Calculated properties

* low-density a-InGaZnO4 (ρ = 5.53 g/cm³), O atom (bonded to 1 In and 2 Ga; 3.02 Å from the defect) at an O vacancy (charge +2; the missing O was bonded to 2 In, 1 Ga and 1 Zn; nearest metals Zn at 2.2 Å, In at 2.5 Å, In at 2.6 Å, Ga at 3.0 Å and Ga at 3.3 Å): r2SCAN (remark: such values missed their lab check; a learned potential made the glass; includes a lasting rearrangement of the glass) electric quadrupole coupling constant C_Q of the O-17 nucleus 5.76 MHz, asymmetry parameter η of the electric field gradient tensor 0.27
* tetragonal (P42/nmc) HfO2 co-doped with 3.12 at.% La and 3.12 at.% Ta (cation basis), stress-free, Hf30LaTaO64 SQS supercell, one configuration: r2SCAN+rVV10 (remark: not checked against measurements; the tetragonal cell is distorted, and is tetragonal only on average) bulk modulus (Voigt–Reuss–Hill average) 195 GPa, shear modulus G (VRH) 51 GPa
* O2Si (space group #152), low-quartz structure, tension ∥ [10-10], all other σij = 0: r2SCAN lateral strain normal to both the tensile axis and [-12-10] at 1% elongation -0.1 %, lateral strain normal to both the tensile axis and [-12-10] at 2.5% elongation -0.3 %, lateral strain normal to both the tensile axis and [-12-10] at 5% elongation -0.9 %, lateral strain normal to both the tensile axis and [-12-10] at 7.5% elongation -2.0 %, lateral strain normal to both the tensile axis and [-12-10] at 8.8% elongation -2.7 %, lateral strain normal to both the tensile axis and [-12-10] at 10% elongation -3.5 %
* Mo interstitial in a-La2O3, in the +2 charge state, mean over the most stable site of each cell: r2SCAN (remark: this method missed its lab check; a learned potential made the glass; charge or spin leaves the guest in some cells) distance from Mo to its nearest neighbor 2.04 angstrom
* amorphous In-Ga-Zn oxide (In:Ga:Zn = 3:1:2), O atom (bonded to 1 In and 2 Ga; 3.94 Å from the defect) at interstitial H (charge -1; as H on metal; nearest metals In at 1.7 Å, Ga at 1.9 Å, Zn at 2.9 Å, Ga at 3.0 Å and Ga at 3.2 Å): r2SCAN (remark: such values missed their lab check; a learned potential made the glass; usually not the lowest form at this charge) electric quadrupole coupling constant C_Q of the O-17 nucleus 4.76 MHz, asymmetry parameter η of the electric field gradient tensor 0.14
* gas-phase ion-pair dissociation e⁻ + SO2F2 → SO2F⁺ + F⁻ + e⁻: PBE0-D3(BJ)//ωB97X-D3(BJ) (remark: not checked against measurements) thermodynamic threshold energy at 0 K 11.89 eV
* the gas-phase reaction Ir(thd)(C2H4)2 + NH3 → Ir(NH2)(C2H4)2 + Hthd, thd: 2,2,6,6-tetramethyl-3,5-heptanedionato: PBE0-D3(BJ) (remark: not checked against measurements) ΔH_rxn at 298 K 158.1 kJ mol⁻¹, entropy of reaction at 298 K and 1 bar 63 J/(mol K)
* monoclinic Ga2O3, substitutional S on the O site adjacent to a Ga interstitial, charge +1, on the Ga site with 6 O at 1.94 to 2.08 Å and the O site with 3 Ga at 1.84 to 1.94 Å, atom: O with 4 Ga at 1.90 to 2.13 Å, 2.1 Å from the defect: r2SCAN ΔSCF (remark: such values missed their lab check) O 1s binding energy shift with respect to the corresponding site in the pristine bulk 0.91 eV, O 1s core-level binding energy shift relative to the average over O sites in the perfect crystal 1.03 eV, O 1s BE shift due to initial-state effects, relative to the same lattice site in the pristine bulk 1.18 eV, final-state term of the O 1s CLS (referenced to the equivalent site in the defect-free bulk) -0.27 eV
* BHCl2 adsorbed on Rh(111): optB88-vdW//rev-vdW-DF2 (remark: the same calculation in rev-vdW-DF2 missed its lab check) energy of adsorption (negative = exothermic) -1.62 eV, formation energy w.r.t. HCl(g) + BH3(g) + H2(g) -3.40 eV
* bare Al(110) following oxygen adsorption, 13.3 × 10¹⁴ cm⁻² O added, reaction 1/2 O2(g) → O(surface), in-plane supercell area: 0.90 nm2: RPBE//r2SCAN+rVV10 (remark: r2SCAN+rVV10 missed its lab check; a rebuilt layer, which a real surface needn't reach) mean reaction energy between zero coverage and this coverage -4.25 eV, mean energy of reaction for raising the coverage from 8.9 per nm² to this value -4.57 eV
* Si-O hydrolysis step in acidic wet etching of SiO2 (modeled by the Si(OH)F2-OSi(OH)3 cluster) with aqueous H3O⁺, 1 M etchant, 3 more waters treated explicitly, associative channel: LC-ωPBE-D3(BJ)/SMD//B3LYP-D4 (remark: this method missed its lab check; the change with temperature is unreliable; probably too high, as the hydronium must stay beside the bond) lg(k/s⁻¹) per bond from Eyring theory at 80 °C and c(etchant) = 1 mol/L 0.1, lg(k/s⁻¹) per bond from Eyring theory at 160 °C and c(etchant) = 1 mol/L 0.4
* Ru(C2H4)_ads → Ru_ads + C2H4_ads on ruthenium (10-15): r2SCAN+rVV10//rev-vdW-DF2 (remark: the same calculation in rev-vdW-DF2 missed its lab check; no saddle was found on the path) top of the proposed energy profile, referenced to the adsorbed reactant 0.27 eV
* CF3COOH/RuAl(110), clean surface, molecularly adsorbed at 1.00 per nm²: r2SCAN+rVV10 total Bader charge summed over the adsorbate atoms, net of nuclear charge -0.97 e, work function change upon adsorption -0.04 eV
* Si (space group P63/mmc), Tl on Si's site at the I3 (T2) stacking fault on (0001), charge -1: r2SCAN (VASP) Q_Bader(Tl), site nearest the fault plane -0.3 e, minimum Tl–Si separation for the site nearest the fault plane 2.521 angstrom, distance of the Tl atom from its nominal position when occupying the site nearest the fault plane 0.02 angstrom, Q_Bader(Tl), far from the fault -0.3 e, d_min(Tl–Si) far from the fault 2.529 angstrom, Tl off-site displacement (far from the fault plane) 0.02 angstrom
* amorphous gallium zinc oxide with an atomic Ga:Zn ratio of 2:1, Ga atom (bonded to 4 O; 3.34 Å from the defect) at an O vacancy (charge +2; the missing O was bonded to 3 Ga; nearest metals Ga at 2.4 Å, Ga at 2.5 Å, Ga at 2.6 Å, Ga at 2.8 Å and Zn at 3.0 Å): r2SCAN (remark: not checked against measurements; a learned potential made the glass; includes a lasting rearrangement of the glass; without the cell's charged background, about 0.2 eV higher per unit of positive charge; with the core hole its sign may differ) initial-state gallium 1s core-electron binding energy minus its mean value in the film without defects 0.13 eV, Ga 1s binding energy shift in the initial-state approximation, relative to the same atom without the defect 0.15 eV
* Cu (111), bare, reaction [C2F3O2]* + HfCp(NMe2)3 → NMe2* + [C2F3O2]Hf(C5H5)(NMe2)2* (HfCp(NMe2)3 = (cyclopentadienyl)tris(dimethylamido)hafnium) at a full inhibitor layer of CF3COOH (bound by CF3COOH → C2O2F3* + ½ H2; 6.1 per nm²), 1.48 nm² periodic slab model: r2SCAN+rVV10 (remark: not checked against measurements; a surface atom is drawn up, over an unknown barrier; an unconfirmed saddle; its electronic state is in doubt) transition-state energy referenced to the reactants at infinite separation 1.48 eV
* amorphous oxide with a metal composition of In:Ga:Zn = 2:1:3, quenched structure 1, no defects: LAK ΔSCF on r2SCAN geometries (remark: such values missed their lab check; a learned potential made the glass) Δ(ΔBE) vs. crystalline In2O3 (mean O 1s BE minus mean In 3d BE) 0.01 eV, shift of the average ΔBE (O 1s − Ga 2p) from its value in crystalline β-Ga2O3 -0.42 eV, Δ(ΔBE) vs. crystalline ZnO (mean O 1s BE minus mean Zn 2p BE) -0.40 eV
* gas-phase reaction of Ba(OH) with a free electron to produce Ba and the OH⁻ anion: PBE0-D3(BJ)//ωB97X-D3(BJ) (remark: not checked against measurements) thermodynamic threshold energy at 0 K 2.96 eV
* monoclinic HfO2, substitutional Zr on the Hf site adjacent to an O vacancy, on O bonded to 3 Hf at 2.08 Å on average, magnetization 0 μB per cell at charge +2 and 1 μB per cell at charge +1: DD-r2SCAN (remark: such values missed their lab check) reorganisation energy λ for q = +2, starting at the q = +1 equilibrium geometry 1.25 eV, Huang–Rhys factor S for relaxation in charge state +2 from the geometry of charge state +1 38, accepting-mode phonon energy ħΩ for charge state +2, along the +2/+1 configuration coordinate 28 meV, reorganisation energy λ for q = +1, starting at the q = +2 equilibrium geometry 1.24 eV, Huang–Rhys factor S for relaxation in charge state +1 from the geometry of charge state +2 37, accepting-mode phonon energy ħΩ for charge state +1, along the +2/+1 configuration coordinate 29 meV
* zinc-blende BP (space group F-43m), C on P's site, charge -1, no free-carrier scattering: PBEsol (partly with r2SCAN force constants) + T-matrix and Boltzmann transport (remark: the same calculation in r2SCAN missed its lab check on dopants that give free carriers; from a small supercell, whose images affect the defect strongly) defect density threshold for 10% suppression of κph at room temperature 2.8e+19 per cm³, defect density threshold for 50% suppression of κph at room temperature 4.4e+20 per cm³
* β-N4Si3, Mg interstitial defect: HSE06 (remark: a lower state may be missing; the host's gap may be too narrow; this method missed its lab check) (1+/2+) charge transition level above the VBM 4.17 eV, (1+/2+) charge transition level below the CBM 1.59 eV, (0/1+) charge transition level above the VBM 4.58 eV, (0/1+) charge transition level below the CBM 1.18 eV
* amorphous indium gallium oxide with an atomic In:Ga ratio of 1:1, O atom (bonded to 1 In and 2 Ga at 1.82 to 2.16 Å) (the higher in coupling of 2 such), quenched structure 1, no defects: r2SCAN with semicore states (remark: such values missed their lab check; a learned potential made the glass) electric quadrupole coupling constant C_Q of the O-17 nucleus 5.58 MHz
* the aqueous cleavage of the Si-Si bond of SiH2(OH)-SiH(SiH3)2 (a cluster model of silicon) by HF2⁻, 3 further explicit waters, etchant at 1 mol/L, associative path: r2SCAN-D4/SMD//B3LYP-D4 (remark: this method missed its lab check; the change with temperature is unreliable) lg(k/s⁻¹) per bond from Eyring theory at 80 °C and c(etchant) = 1 mol/L 4.5
* SiO2-covered Si3N4, Si atom (bonded to 4 O at 1.61 to 1.63 Å; 5.8 Å into the amorphous SiO2 from the interface) in a stack: PBEsol ΔSCF on HSE06 geometries (remark: atoms' shifts narrowly missed their lab check; one small model of the interface; the frozen core made Si's shifts 12% too large in test molecules; includes this model's interface dipole) Si 2p core-level shift with respect to the mean binding energy in the a-Si3N4 interior 1.61 eV, initial-state Si 2p core-level shift with respect to the average line position inside the a-Si3N4 0.64 eV, final-state part of the Si 2p CLS (vs. a-Si3N4 interior mean) 0.97 eV
* ZrO2 in the polar orthorhombic Pca2_1 phase, (111) film, +1% biaxial strain, homogeneous switching via the tetragonal phase: r2SCAN (remark: not checked against measurements) polarisation switching barrier 36.9 meV per formula unit, switched charge density along c divided by two (Ps) 48.8 μC/cm²
* Mo (110), bare, MoO2Cl2 adsorbed on a full inhibitor layer of trimethylamine (bound by NMe3 → C3H8N* + ½ H2; 3.3 per nm²), less one molecule per cell,, 1.54 nm² periodic slab model: transition-state theory on r2SCAN+rVV10 (remark: not checked against measurements; a better pose may have been missed; its electronic state is in doubt; with estimated vibrations) activation energy of non-dissociative desorption at 400 °C (Arrhenius) 4.45 eV, lg(A/s⁻¹) for desorption of the undissociated molecule, T = 400 °C 18.2, log10(k_des/s⁻¹) for molecular desorption at 250 °C -24.7, log10(k_des/s⁻¹) for molecular desorption at 400 °C -15.1, log10(k_des/s⁻¹) for molecular desorption at 550 °C -9.1
* free-standing SnO2(101) thin film (rutile, P42/mnm, 6 cation layers), pristine surface: r2SCAN+rVV10 (remark: not checked against measurements; the k-mesh can miss a band edge) electron affinity (EA) based on the bulk conduction band edge, averaged over the top and bottom surfaces 6.01 eV
* amorphous oxide with a metal composition of In:Ga:Zn = 1:3:6, O atom (bonded to 1 Ga and 2 Zn at 1.79 to 1.95 Å), quenched structure 2, no defects: r2SCAN with semicore states (remark: such values missed their lab check; a learned potential made the glass; the sign means little, as η is near 1) electric quadrupole coupling constant C_Q of the O-17 nucleus 4.12 MHz
* bare Ta(110), ordered monolayer of the phosphonic acid C12H27O3P (R-PO(OH)2 → RPO3H* + ½ H2, R = dodecyl), 5.21 molecules per nm², 2 per cell: BEEF-vdW on rev-vdW-DF2 geometries (remark: not checked against measurements) energy of reaction per attached molecule starting from the unfunctionalised substrate and the gas (negative if downhill) -3.05 eV, substrate work function before coating 5.01 eV
* substitutional H at a top-layer Si site of the Si-terminated NiSi2(111) surface, H sits at the side of the vacancy, whose formation is included: r2SCAN+rVV10 on rescaled rev-vdW-DF2 geometries (remark: the same calculation in rev-vdW-DF2 missed its lab check on pure metals; metastable, as the impurity lies lower away from the site) substitution energy (H taken from gaseous ½ H2, Si returned to solid Si) 0.95 eV, segregation energy ΔE_seg referenced to a like site 4.6 Å beneath the surface (negative values favour this site) -0.12 eV
* clean CoSi2(111) with the surface stacking sequence Si/Co/Si, surface Co atom (bonded to 7 Si, and to Zr of the adsorbate; 0.6 Å below the adsorbate-free surface's top heavy atom; one of 3 alike) beside intact adsorbed Zr(NEtMe)4, surface coverage 0.91 nm⁻²: RPBE ΔSCF on r2SCAN+rVV10 geometries (remark: its lab check passed, but had no case like this; its calibration, in a metal, may not carry over) Co 2p3/2 XPS peak position on a Fermi-referenced binding-energy scale calibrated with one measured line 778.45 eV
* a-Al2O3 with a surface OH coverage of 7.2 per nm², trimethylamine adsorbed, 1.11 nm² periodic slab model: HSE06-D3(BJ)//r2SCAN+rVV10 (remark: not checked against measurements; one patch of a glass that a learned potential made; the slab has a lower form) adsorption energy of the intact molecule, negative when bound -1.35 eV